Computed values

Crystal & Theory & Remark & Result \\
\hline
non-crystalline HfO$_2$-La$_2$O$_3$-Ta$_2$O$_5$-SiO$_2$ (16.7 mol% La$_2$O$_3$, 16.7 mol% Ta$_2$O$_5$ and 9.3 mol% SiO$_2$, balance HfO$_2$) & DFT-r2SCAN & a learned potential made the glass & DC dielectric constant 20.7 \\
non-crystalline In$_2$O$_3$-MgO-WO$_3$ (24.4 mol% MgO and 22.9 mol% WO$_3$, balance In$_2$O$_3$) & DFT-r2SCAN & a learned potential made the glass & DC dielectric constant 17.5 \\
a-Co$_{73}$Ta$_{20}$Zr$_7$ & DFT-r2SCAN & a learned potential made the glass & density ρ 10.98 g/cm^3; average coordination number 12.4; average bond length 2.644 Å; formation energy 0.0140 eV atom⁻¹ \\
non-crystalline Al$_{0.61}$La$_{0.39}$O$_{1.5}$ & DFT-r2SCAN & a learned potential made the glass & DC dielectric constant 13.4 \\
non-crystalline Si$_{0.58}$Al$_{0.28}$Sr$_{0.14}$O$_x$N$_y$ (N/(N+O) = 0.13) & DFT-r2SCAN & a learned potential made the glass & formation energy -2.766 eV atom⁻¹ \\
non-crystalline Si$_{0.77}$Al$_{0.13}$La$_{0.1}$O$_{1.885}$ & r2SCAN+rVV10 & a learned potential made the glass & density ρ 2.807 g/cm^3; modulus of elasticity in tension 72.6 GPa; mean cationic coordination number ⟨CN⟩ 4.31; average bond length 1.800 Å; formation energy -3.07 eV atom⁻¹ \\
amorphous La56Al33Zr11 oxide & r2SCAN+rVV10 & a learned potential made the glass & density ρ 5.319 g/cm^3; modulus of elasticity in tension 91.0 GPa; mean cationic coordination number ⟨CN⟩ 5.85; average bond length 2.282 Å; formation energy -3.58 eV atom⁻¹ \\
amorphous Zr66Hf34 oxynitride with 40% N & r2SCAN with HSE06's shift & a learned potential made the glass & calculated optical gap E$_{opt}$ from Tauc extrapolation 3.24 eV; RI at 633 nm 2.483 \\
non-crystalline Hf$_{0.77}$Sr$_{0.23}$O$_{1.77}$ & r2SCAN+rVV10 & a learned potential made the glass & density ρ 8.107 g/cm^3; modulus of elasticity in tension 113 GPa; mean cationic coordination number ⟨CN⟩ 6.37; average bond length 2.219 Å; formation energy -3.65 eV atom⁻¹ \\
amorphous W11Te89 oxide & r2SCAN with HSE06's shift & a learned potential made the glass & calculated optical gap E$_{opt}$ from Tauc extrapolation 3.51 eV; RI at 633 nm 2.209 \\
non-crystalline As$_{14}$Ge$_{25}$Se$_{61}$ & r2SCAN+rVV10 & a learned potential made the glass & density ρ 4.268 g/cm^3; modulus of elasticity in tension 16.7 GPa; average coordination number 2.65; average bond length 2.400 Å; formation energy -0.152 eV atom⁻¹ \\
amorphous Si27Te73 oxide & r2SCAN with HSE06's shift & a learned potential made the glass & calculated optical gap E$_{opt}$ from Tauc extrapolation 3.74 eV; RI at 633 nm 1.990 \\
amorphous Si64B18H13C5 at 2.414 g/cm³ & r2SCAN+rVV10 & a learned potential made the glass & modulus of elasticity in tension 126 GPa; average coordination number 4.21; average bond length 2.174 Å; formation energy 0.292 eV atom⁻¹; hydrostatic pressure 3.0 GPa \\
amorphous Zr68La17Si15 oxide & r2SCAN+rVV10 & a learned potential made the glass & density ρ 5.280 g/cm^3; modulus of elasticity in tension 110 GPa; mean cationic coordination number ⟨CN⟩ 6.26; average bond length 2.167 Å; formation energy -3.59 eV atom⁻¹ \\
non-crystalline Al$_2$O$_3$-SiO$_2$-BaO-Sc$_2$O$_3$ (24.6 mol% SiO$_2$, 21.5 mol% BaO and 8.5 mol% Sc$_2$O$_3$, balance Al$_2$O$_3$) & r2SCAN with HSE06's shift & a learned potential made the glass & calculated optical gap E$_{opt}$ from Tauc extrapolation 5.95 eV; RI at 633 nm 1.694 \\
non-crystalline As$_{47}$Ge$_{11.5}$S$_5$Se$_{36.5}$ & r2SCAN+D3 & a learned potential made the glass & calculated band gap excluding tail states 1.52 eV \\
amorphous In72Si18Ga10 oxide & r2SCAN with HSE06's shift & a learned potential made the glass & RI at 633 nm 1.965 \\
amorphous B69Si31 oxide & DFT-r2SCAN & a learned potential made the glass & DC dielectric constant 3.42 \\
non-crystalline BaO-HfO$_2$ (50 mol% HfO$_2$, balance BaO) & r2SCAN+rVV10 & a learned potential made the glass & density ρ 6.990 g/cm^3; modulus of elasticity in tension 64.8 GPa; mean cationic coordination number ⟨CN⟩ 6.25; average bond length 2.449 Å; formation energy -3.47 eV atom⁻¹ \\
amorphous Ga72Sn18Zn10 oxide & r2SCAN+rVV10 & a learned potential made the glass & density ρ 5.612 g/cm^3; modulus of elasticity in tension 121 GPa; mean cationic coordination number ⟨CN⟩ 4.81; average bond length 1.940 Å; formation energy -1.92 eV atom⁻¹ \\
amorphous Si43Te57 & r2SCAN with HSE06's shift & a learned potential made the glass; this method failed a lab check: Tauc gap, between like materials & calculated optical gap E$_{opt}$ from Tauc extrapolation 1.31 eV \\
non-crystalline Ge$_{31}$Sb$_7$Se$_{30}$Te$_{32}$ & r2SCAN with HSE06's shift & a learned potential made the glass & RI at 1550 nm 3.580 \\
amorphous Ge27In15Te58 & r2SCAN+rVV10 & a learned potential made the glass & density ρ 5.597 g/cm^3; modulus of elasticity in tension 25.7 GPa; average coordination number 3.03; average bond length 2.778 Å; formation energy -0.0876 eV atom⁻¹ \\
non-crystalline Si$_{0.62}$Mg$_{0.17}$B$_{0.11}$Al$_{0.1}$O$_x$N$_y$ (N/(N+O) = 0.2) & r2SCAN+rVV10 & a learned potential made the glass & average bond length 1.728 Å; formation energy -2.52 eV atom⁻¹ \\